crystal & symmetry & case & functional & remark & result \\
\hline
monoclinic MnFe2O4 (Mn ferrite) & Pm & (011) slab & r²SCAN+U & may be polar & surface formation energy 1.45 J m⁻² \\
cubic KCuNiF6(100) & F-43m & - & r²SCAN+U & may be polar & surface formation energy 0.59 J m⁻² \\
triclinic Mn4AlSnGe & P1 & - & DFT (r2SCAN) & - & cell volume per atom 16.3 Å³ per atom \\
La3Th9Sb13Te3 & R3 & - & hybrid DFT (HSE06) & - & calculated smallest direct band-gap energy E_g,dir 0.49 eV; calculated band gap in the presence of spin-orbit coupling 0.21 eV \\